ordered Rb2Li2CuGaSe2.5S1.5 (C2), (11-1) surface / r2SCAN meta-GGA / surface energy: 0.38 J/m^2
Bi2CuNd (P4/nmm), (111) surface / r2SCAN+rVV10 / work function Φ: 4.00 eV
RaBaPt (R-3m) / r2SCAN+rVV10 / sliding energy barrier: 0.98 meV/Å^2 / interlayer sliding barrier (at the harder gap if there are two): 1.16 meV/Å^2
ordered Sc0.0625Ga0.9375N (I-43m) / r2SCAN meta-GGA / bulk elastic modulus: 192 GPa
WTi3C4 (Pm-3m) / r2SCAN meta-GGA / D_calc: 7.71 g/cm3 / energy relative to competing phases: 25 meV per atom / cohesive energy per atom: 7.34 eV atom⁻¹ / electronic density of states at the Fermi level N(EF): 0.30 per eV per atom
MgSc8S14H6Se2 (C2), (010) surface / r2SCAN meta-GGA / surface energy: 0.46 J/m^2
Pt11RuTm4 (P4/m) / r2SCAN meta-GGA / D_calc: 18.24 g/cm3 / energy relative to competing phases: 45 meV per atom / electronic density of states at the Fermi level N(EF): 0.67 per eV per atom
InZn2AgTe4 (I-42m) / r2SCAN+rVV10 / V/N: 30.8 A^3/atom
MnBi12O20 (I222) / r2SCAN meta-GGA (remark: the magnetic order is undecided) / largest atomic magnetic moment: 2.28 μB / Js: 0.07 T / energy advantage of parallel spin alignment over the best alternative arrangement: 0.0 meV per magnetic atom
Pt5HfSb2 (I4/mmm) / r2SCAN meta-GGA / magnetic moment: 0.00 μ_B/atom
YbLaAsTe (P4/mmm) / r2SCAN+rVV10 / magnetic moment: 0.00 μ_B/atom
InCuPt2 (P4/mmm) / r2SCAN meta-GGA / theoretical band gap: 0.00 eV
Hf8C5 (R-3m) / r2SCAN meta-GGA / E_f: -0.87 eV atom⁻¹
barium disulfide (BaS2) (C2/c) / r2SCAN+rVV10 / magnetic moment: 0.00 μ_B/atom
Ta7Sc2O2 (I4/mmm) / r2SCAN meta-GGA / bulk elastic modulus: 191 GPa
Cs3InSb2 (Ibam) / the study of doping limits (r2SCAN+rVV10, against HSE06's band edges) / n-type doping limit (E_CBM − EF): 0.18 eV
Na2PtSi (I4/mmm) / r2SCAN+rVV10 (remark: the magnetic order is undecided) / magnetic moment: 0.04 μ_B/atom
WCuCsTe4 (I-4) / r2SCAN meta-GGA / E_f: -0.39 eV atom⁻¹
IrSi2 (Pbca) / r2SCAN meta-GGA / D_calc: 9.17 g/cm3 / energy relative to competing phases: 69 meV per atom / cohesive energy per atom: 6.01 eV atom⁻¹ / electronic density of states at the Fermi level N(EF): 0.10 per eV per atom
LiZn3InS5 (C2) / r2SCAN+rVV10 / rigidity modulus: 27 GPa / Young's modulus E: 70 GPa
zinc titanium nitride (ZnTiN2) (Cm), (001) surface / r2SCAN+rVV10 (remark: may be polar) / surface energy: 1.89 J/m^2
Al2CsSbTe2 (P-4m2), (110) surface / r2SCAN+rVV10 / ionization potential (semilocal DFT): 4.72 eV / electron affinity χ from a semilocal functional: 3.32 eV
W3P (I-42m) / r2SCAN meta-GGA / elongation of the Wulff polyhedron: 1.29 / flatness of the equilibrium crystal shape: 1 / proportion of the equilibrium particle surface occupied by the dominant facet type: 62 % / area-weighted mean surface energy from the Wulff construction: 2.05 J/m^2 / E_form (5 nm NP): 0.144 eV atom⁻¹ / Wulff crystal sphericity: 0.88
Tm2Hf2O7 (P1), (1-10) surface / r2SCAN meta-GGA (remark: a learned potential puts a cut that couldn't be used 0.25 J/m² lower; 4f levels left out) / electron affinity χ from a semilocal functional: 0.88 eV / ionization potential (semilocal DFT): 5.89 eV